{"compound": "bare Ru(0001)", "system": "C atom (bonded to 3 H and C; one of 2 alike) of intact adsorbed 3-hexyne, coverage 0.99 per nm²", "method": "RPBE ΔSCF on r2SCAN+rVV10 geometries", "remark": "not checked against measurements", "core-level C 1s binding-energy shift (relative to C bonded to 3 H and C in gaseous hexyne, after adding the adsorbate-free surface's work function) [eV]": -1.24}
{"compound": "ZnTe", "space_group": "F-43m", "system": "Shockley partial of 90° character, Burgers vector 1/6⟨112⟩, line along ⟨110⟩, glide plane (111), core structure: glide set, unreconstructed, dipole array with cores 20 Å apart", "method": "HSE06 on r2SCAN geometries", "remark": "the same calculation in r2SCAN missed its lab check; the structures' cores lie at unlike spacings", "mean dislocation core energy difference from the lowest r2SCAN structure, averaged over Te and Zn cores [eV/Å]": -0.006}
{"compound": "Br⁻ + MoOCl dissociation channel of isolated MoOClBr⁻", "method": "ωB97M-V//ωB97X-D3(BJ)", "remark": "not checked against measurements", "reaction energy for dissociation at 0 K [eV]": 2.74}
{"compound": "N_O in amorphous In-Zn oxide (In:Zn = 1:3)", "system": "O site originally coordinated by two Zn at 1.99 and 2.02 Å and two In at 2.13 and 2.30 Å", "method": "r²SCAN", "remark": "a learned potential made the glass; not checked against measurements, and a related check on crystals missed; one site in one model", "(+/-) charge transition level above the VBM [eV]": 0.05}
{"compound": "MoHCl3(ads) → MoCl3(ads) + H(ads) on the Mo(110) surface", "method": "harmonic transition-state theory on RPBE//rev-vdW-DF2", "remark": "further bonds break past the saddle", "log10 k_fwd (s⁻¹) at 200 °C": 5.9, "log10 k_fwd (s⁻¹) at 300 °C": 7.2, "log10 k_fwd (s⁻¹) at 400 °C": 8.2, "log10(k_rev/s⁻¹) at 300 °C, per site at unit coverages": 10.5}
{"compound": "amorphous organosilicate dielectric (SiCOH) averaging 0.67 methyl groups per silicon atom (simulated as Si27C18O45H54)", "system": "one triplet O2 molecule, at the bottleneck of one simulation cell, centered 1.87 Å from the nearest atom of the unperturbed glass, shortest guest–host contact O···H 2.54 Å", "method": "r2SCAN on r2SCAN+rVV10 geometries", "remark": "not checked against measurements; the glass is a bond-switching model; the search can miss sites where the gas takes an electron or reacts; what the saddle joins is unconfirmed", "energy barrier for permeation from the gas phase to the highest saddle point on the most favourable path through the glass [eV]": 0.08, "ETS − E_min for diffusion (TS: highest point of the easiest path through the glass, min: lowest-energy site) [eV]": 0.10}
{"compound": "second intermediate along the pathway by which H2SO4 breaks the Sn–O bond of Sn(OH)3-OSn(OH)3 (a cluster representing SnO2) in water", "system": "3 further explicit waters, etchant at 1 mol/L, its parts already together, a path on which the metal first binds the new group; at this point: with the bond whole and a new group other than water on the metal", "method": "B3LYP-D4/C-PCM", "Sn-O bond distance (bond to the leaving group) [Å]": 2.579}
{"compound": "amorphous In-Ga-Zn-O (In:Ga:Zn = 1:1:2)", "system": "O atom (bonded to 1 In, 1 Ga and 2 Zn; to 1 In, 1 Ga and 1 Zn without the defect; 3.56 Å from the defect) at interstitial H (charge -1; as a hydroxyl; nearest metals Zn at 2.4 Å, Zn at 2.5 Å, Zn at 2.6 Å, In at 2.8 Å and Zn at 3.1 Å)", "method": "HSE06 on r2SCAN geometries", "remark": "such values missed their lab check; a learned potential made the glass; it may ionize in a larger cell; metals trap two of the electrons, and in HSE06 such forms are almost never as stable as charge +1", "¹⁷O quadrupolar coupling constant C_Q [MHz]": 1.75}
{"compound": "aqueous cleavage of the B-N bond of B(OH)2-NHB(NH2)2 (a cluster model of boron nitride) by HF2⁻", "system": "3 additional explicit water molecules, 1 M etchant, associative mechanism", "method": "ωB97M-V/SMD//B3LYP-D4", "remark": "this method missed its lab check", "Gibbs energy ΔG of the post-reactive complex relative to the reactants at infinite separation (25 °C) [kJ mol⁻¹]": -14.4}
{"compound": "InGaZnO4 (R3m) with [Hf_Ga] = 7.7×10²⁰ cm⁻³ (6.25% of all Ga sites)", "system": "layered Ga/Zn ordering, periodically repeated neutral impurities, r2SCAN lattice of the pure host crystal, spin-orbit coupling not included", "method": "r²SCAN", "remark": "not checked against measurements", "EF relative to the CB edge [eV]": 0.977}
{"compound": "scandium and tantalum co-doped ZrO2, monoclinic P21/c polymorph, 3.12% and 3.12% of cation sites respectively", "system": "fully relaxed Zr30ScTaO64 supercell, one special quasi-random structure", "method": "HSE06 on r2SCAN+rVV10 geometries", "remark": "not checked against measurements", "computed band gap (counting any defect levels) [eV]": 5.10}
{"compound": "gaseous Fe(C4H6)(CO)", "system": "name: (butadiene)(carbonyl)iron", "method": "PBE0-D3(BJ)//ωB97X-D3(BJ)", "remark": "not checked against measurements; the double hybrid and the other functionals disagree", "electron affinity (adiabatic) [eV]": 0.89}